Simulation summary

According to r²SCAN+rVV10, CuPbS3 (P21/m) (remark: doubtful: the cell's symmetry or starting geometry may have kept it from a lower structure) has a crystal density of 4.959 g/cm^3, a mean NN distance of 2.374 Å, a unit-cell parameter a of 7.007 Å, a b-axis lattice constant of 3.794 Å, a unit-cell parameter c of 9.359 Å and an angle between the a and c axes of the conventional cell of 99.03 deg.

According to DFT-HSE06, tetragonal LaBaS2F (#129) has a crystal density of 4.582 g/cm^3, a mean NN distance of 2.689 Å, a unit-cell parameter a of 4.213 Å, a unit-cell parameter c of 14.68 Å and a d_avg (S site to first-shell neighbours) of 2.956 Å.

According to DFT-r2SCAN, rhombohedral OsFe2B3 (#155) has a crystal density of 10.41 g/cm^3, a mean NN distance of 2.049 Å, a unit-cell parameter a of 4.733 Å, a unit-cell parameter c of 8.245 Å and an average distance from the Os site to its 6 nearest neighbors of 2.121 Å.

At the DFT-HSE06 level, Ba2Li2STeF2 (P4mm) shows a crystal density of 4.536 g/cm^3, a mean NN distance of 2.616 Å, a unit-cell parameter a of 4.324 Å, a unit-cell parameter c of 9.521 Å and an average distance from the Li site to its 8 nearest neighbors of 2.848 Å.